DFT results

## Ir80N20 with an amorphous structure, liquid-quenched
LDA on PBEsol geometries results
remark: some light atoms bonded to each other; a learned potential made the glass
D(E_F): 0.89 states/(eV atom)

## IrAl (No. 221), freestanding nanowire (growth direction [110], diameter 0.57 nm), Al4Ir4 per period, 8 atoms in total
PBEsol on rescaled r²SCAN geometries results
smeared DOS at E_F (Fermi level inside the gap): 0.0755 states/(eV atom)

## Rh (No. 225), suspended (111)-oriented film, 2.2 nm in thickness,, 10-atomic-layer-thick film
r2SCAN meta-GGA results
remark: magnetic here, unlike the bulk, perhaps spuriously; functionals differ widely on its moments
electronic density of states at the Fermi energy, N(E_F): 1.34 states/(eV atom)

## NiSi (No. 62), suspended (001)-oriented film, 1.67 nm in thickness,, 24 atomic planes, both surfaces ending in Si 0.59 Å above the adjacent Ni plane as cut
PBEsol on rescaled r²SCAN geometries results
remark: a slightly lower magnetic state may exist
electronic density of states at the Fermi energy, N(E_F): 0.356 states/(eV atom)

## PtSi (No. 62), randomly located silicon vacancy defects (V_Si), defect-to-lattice-site ratio 6.0:100, corresponding to 12% of the silicon positions
DFT (PBEsol) results
remark: the perfect host distorts too; a cell changed shape, which a film might not allow
electronic density of states at the Fermi energy, N(E_F): 0.25 states/(eV atom)

## W (No. 229), freestanding nanowire (growth direction [110], diameter 1.04 nm), 24 atoms/cell
r2SCAN meta-GGA results
remark: magnetic here, unlike the bulk, perhaps spuriously
electronic density of states at the Fermi energy, N(E_F): 0.714 states/(eV atom)

## TiSi2 (No. 70), suspended (001)-oriented film, 1.07 nm in thickness,, thickness of 5 atomic layers, lattice parameters ordered a < b < c
RPBE on rescaled r²SCAN geometries results
remark: functionals differ widely on its moments
electronic density of states at the Fermi energy, N(E_F): 0.501 states/(eV atom)

## CoAl (No. 221), suspended (100)-oriented film, 2.96 nm in thickness,, atomic layers: 21, termination: Al on both faces
r²SCAN on rescaled PBEsol geometries results
remark: a lower magnetic state may have been missed
electronic density of states at the Fermi energy, N(E_F): 0.305 states/(eV atom)

## Os (P63/mmc), free-standing 0.64 nm diameter [0001] nanowire, 10 atoms per repeat
RPBE on rescaled r²SCAN geometries results
remark: functionals differ widely on its moments
electronic density of states at the Fermi energy, N(E_F): 1.01 states/(eV atom)

## WC (No. 187), freestanding nanowire (growth direction [10-10], diameter 1.19 nm), W27C27 per period, 54 atoms in total
r2SCAN meta-GGA results
remark: magnetic here, unlike the bulk, perhaps spuriously
electronic density of states at the Fermi energy, N(E_F): 0.263 states/(eV atom)

## Al (No. 225), suspended (111)-oriented film, 0.23 nm in thickness,, number of atomic layers N = 1
RPBE on rescaled r²SCAN geometries results
electronic density of states at the Fermi energy, N(E_F): 0.632 states/(eV atom)

## NiAl (Pm-3m), randomly placed interstitial H atoms, 6.1 per 100 lattice sites
r²SCAN on PBEsol geometries results
electronic density of states at the Fermi energy, N(E_F): 0.33 states/(eV atom)

## TaC (No. 225), random distribution of S on the C sublattice, defect-to-lattice-site ratio 12.0:100, corresponding to 24% of the carbon positions
r²SCAN on PBEsol geometries results
electronic density of states at the Fermi energy, N(E_F): 0.34 states/(eV atom)

## MoSi2 (I4/mmm), free-standing 0.78 nm thick (001) film, 6 atomic layers, both faces Si-terminated and cut 1.29 Å above the next Mo layer, with 9.7 F atoms/nm² adsorbed in an ordered layer on the top face
r2SCAN meta-GGA results
Fermi-level DOS normalized per conductor atom: 0.378 states/(eV atom)

## TaN (No. 187), freestanding nanowire (growth direction [10-10], diameter 0.99 nm), Ta18N18 per period, 36 atoms in total
RPBE on rescaled r²SCAN geometries results
remark: another spin state competes
electronic density of states at the Fermi energy, N(E_F): 0.368 states/(eV atom)

## NiSi2 (No. 225), random distribution of Ge on the Si sublattice, defect-to-lattice-site ratio 12.1:100, corresponding to 18% of the silicon positions
LDA on PBEsol geometries results
electronic density of states at the Fermi energy, N(E_F): 0.32 states/(eV atom)

## Al3Sc (No. 221), random distribution of interstitial oxygen, c = 12.0/100 per lattice site
DFT (PBEsol) results
electronic density of states at the Fermi energy, N(E_F): 0.37 states/(eV atom)

## RhAl (No. 221), random distribution of Rh on the Al sublattice, defect-to-lattice-site ratio 6.1:100, corresponding to 12% of the aluminum positions
LDA on PBEsol geometries results
electronic density of states at the Fermi energy, N(E_F): 0.54 states/(eV atom)

## WSi2 (No. 139), freestanding nanowire (growth direction [100], diameter 0.57 nm), W2Si4 per period, 6 atoms in total
r2SCAN meta-GGA results
remark: partly reconstructed from the ideal cut
smeared DOS at E_F (Fermi level inside the gap): 0.153 states/(eV atom)

## NbSi2 (P6222), randomly placed Si atoms on Nb sites, 5.8 per 100 lattice sites, or 17% of the Nb sites
LDA on PBEsol geometries results
remark: many defects may have changed form on relaxing
electronic density of states at the Fermi energy, N(E_F): 0.33 states/(eV atom)

## CoSi2 (No. 225), suspended (111)-oriented film, 1.23 nm in thickness,, slab of 12 atomic layers cleaved to leave Si 0.77 Å above the underlying Co plane on each face, upper face carrying an ordered array of 8.2 O adatoms per nm²
RPBE on rescaled r²SCAN geometries results
Fermi-level DOS normalized per conductor atom: 0.544 states/(eV atom)

## NbAs (I41md), free-standing 1.77 nm thick (001) film, 12 atomic layers, unlike faces with the top one Nb-terminated, with 8.3 H atoms/nm² adsorbed in an ordered layer on the top face
r2SCAN meta-GGA results
remark: magnetic here, unlike the bulk, perhaps spuriously; functionals differ widely on its moments
Fermi-level DOS normalized per conductor atom: 0.266 states/(eV atom)

## CuAl2 (No. 140), suspended (100)-oriented film, 0.5 nm in thickness,, atomic layers: 5, termination: Al on both faces, as-cut spacing to next Al layer: 1.09 Å
r2SCAN meta-GGA results
electronic density of states at the Fermi energy, N(E_F): 0.520 states/(eV atom)

## Ta (Im-3m), free-standing 1.17 nm thick (110) film, 5 atomic layers, with 6.5 Cl atoms/nm² adsorbed in an ordered layer on the top face
RPBE on rescaled r²SCAN geometries results
Fermi-level DOS normalized per conductor atom: 1.28 states/(eV atom)

## Ru (No. 194), suspended (11-20)-oriented film, 1.76 nm in thickness,, 13-atomic-layer-thick film
RPBE on rescaled r²SCAN geometries results
remark: functionals differ widely on its moments
electronic density of states at the Fermi energy, N(E_F): 1.02 states/(eV atom)

## Mo3Al (No. 223), random distribution of Al on the Mo sublattice, defect-to-lattice-site ratio 3.1:100, corresponding to 4% of the molybdenum positions
DFT (PBEsol) results
electronic density of states at the Fermi energy, N(E_F): 0.45 states/(eV atom)

## MoP (No. 187), suspended (0001)-oriented film, 0.8 nm in thickness,, atomic layers: 5, termination: Mo on both faces
RPBE on rescaled r²SCAN geometries results
remark: functionals differ widely on its moments
electronic density of states at the Fermi energy, N(E_F): 1.36 states/(eV atom)

## AuAl2 with an amorphous structure, liquid-quenched
LDA on PBEsol geometries results
remark: a learned potential made the glass
D(E_F): 0.32 states/(eV atom)
energy above the Fm-3m crystal: 0.230 eV/atom

## Ir (No. 225), suspended (100)-oriented film, 1.16 nm in thickness,, 6-atomic-layer-thick film
r2SCAN meta-GGA results
electronic density of states at the Fermi energy, N(E_F): 0.951 states/(eV atom)

## Cu (No. 225), suspended (110)-oriented film, 0.76 nm in thickness,, slab of 6 atomic layers, ordered H adlayer (5.5 atoms/nm²) on the top surface
r2SCAN meta-GGA results
Fermi-level DOS normalized per conductor atom: 0.239 states/(eV atom)

## Pd2Si with an amorphous structure, liquid-quenched
r²SCAN on PBEsol geometries results
remark: a learned potential made the glass
D(E_F): 0.29 states/(eV atom)
energy above the P-62m crystal: 0.141 eV/atom

## Pt2Si (No. 139), random distribution of Pt on the Si sublattice, defect-to-lattice-site ratio 6.1:100, corresponding to 18% of the silicon positions
DFT (PBEsol) results
remark: even the perfect host changes shape in PBEsol, so it may not keep this structure; a cell changed shape, which a film might not allow
electronic density of states at the Fermi energy, N(E_F): 0.38 states/(eV atom)